Task: estimate the PBE result for WP2 (Cmc21) (+2.4% biaxial strain in the (001) plane).
Answer: maximum first-shell bond length around tungsten 2.559 angstrom and strain component in the direction normal to (001) -1.580 %

Q: What does PBE give for W2GeSi3 (Imma, orthorhombic) (pressure: 3 GPa)?
A: The maximum first-shell bond length around tungsten is 2.706 angstrom and the change in cell volume is -1.405 %.

Task: estimate the PBE result for WIrO4 (Pmmm) (-1% uniaxial strain along [100]).
Answer: maximum first-shell bond length around tungsten 2.060 angstrom

Task: estimate the PBE result for WV (Cmmm, orthorhombic).
Answer: maximum first-shell bond length around tungsten 2.711 angstrom

Task: estimate the PBEsol result for Mo5W3N8 (Cm, monoclinic) (ε_biax = +1% in the (001) plane).
Answer: maximum first-shell bond length around tungsten 2.222 angstrom and strain component in the direction normal to (001) -0.715 %

Q: What does PBE give for MoW2TaP4 (Pmm2, orthorhombic) (+2% strain applied along the [100] axis)?
A: The maximum first-shell bond length around tungsten is 2.501 angstrom and the mean lateral strain ε_lat is -0.488 %.

Task: estimate the PBE result for WTiO5 (Pmn21, orthorhombic) (ε_biax = -1% in the (001) plane).
Answer: maximum first-shell bond length around tungsten 2.138 angstrom and strain component in the direction normal to (001) 0.855 %

Q: What does PBE give for MoWO4 (Cmmm, orthorhombic) (+0.75% strain applied along the [010] axis)?
A: The maximum first-shell bond length around tungsten is 2.047 angstrom and the mean lateral strain ε_lat is -0.110 %.

Task: estimate the rev-vdW-DF2 result for WO2F2 (Pmc21, orthorhombic) (ε_biax = +2% in the (100) plane) (remark: doubtful).
Answer: maximum first-shell bond length around tungsten 2.200 angstrom

Task: estimate the PBEsol result for W5Co (Cmmm).
Answer: maximum first-shell bond length around tungsten 3.165 angstrom

Q: What does PBEsol give for WTiO4 (Cmmm) (+1.6% uniaxial strain along [010])?
A: The maximum first-shell bond length around tungsten is 2.027 angstrom and the mean lateral strain ε_lat is -0.282 %.

Q: What does PBE give for MoWSi4 (C2/m, monoclinic) (ε_biax = +0.75% in the (001) plane)?
A: The maximum first-shell bond length around tungsten is 2.654 angstrom and the strain component in the direction normal to (001) is -0.338 %.

Task: estimate the PBE+D3(BJ) result for W4Se5Te3 (Cm, monoclinic) (ε_biax = +2.4% in the (100) plane).
Answer: maximum first-shell bond length around tungsten 2.739 angstrom and strain component in the direction normal to (100) -0.987 %

Q: What does PBE give for MoW (Cmmm, orthorhombic) (ε_biax = -1% in the (010) plane)?
A: The maximum first-shell bond length around tungsten is 2.757 angstrom and the strain component in the direction normal to (010) is 0.923 %.

Task: estimate the PBEsol result for WGeSi (Cm, monoclinic) (-0.8% strain applied along the [001] axis).
Answer: maximum first-shell bond length around tungsten 2.706 angstrom and mean lateral strain ε_lat 0.153 %

Task: estimate the PBEsol result for MoW2O9 (Cmmm, orthorhombic) (ε_biax = +2% in the (001) plane).
Answer: maximum first-shell bond length around tungsten 1.936 angstrom and strain component in the direction normal to (001) -0.223 %

Task: estimate the PBE result for MoWN2 (Imm2, orthorhombic).
Answer: maximum first-shell bond length around tungsten 2.215 angstrom

Q: What does r²SCAN give for WTiZrSi6 (P2, monoclinic) (ε_biax = -1.5% in the (001) plane)?
A: The maximum first-shell bond length around tungsten is 2.767 angstrom and the strain component in the direction normal to (001) is 0.655 %.

Task: estimate the PBEsol result for HfWO5 (Pm) (+1.5% biaxial strain in the (100) plane).
Answer: maximum first-shell bond length around tungsten 2.054 angstrom and strain component in the direction normal to (100) -0.809 %

Task: estimate the PBE+D3(BJ) result for W4Se7Te (Cm, monoclinic) (+1.6% strain applied along the [010] axis).
Answer: maximum first-shell bond length around tungsten 2.715 angstrom and mean lateral strain ε_lat -0.273 %

Q: What does PBE give for Al4W (Cm, monoclinic) (ε_biax = +0.5% in the (010) plane)?
A: The maximum first-shell bond length around tungsten is 2.848 angstrom and the strain component in the direction normal to (010) is -0.267 %.

Q: What does r²SCAN give for W3Ti (C2/m, monoclinic) (+1% strain applied along the [010] axis)?
A: The maximum first-shell bond length around tungsten is 3.183 angstrom and the mean lateral strain ε_lat is -0.336 %.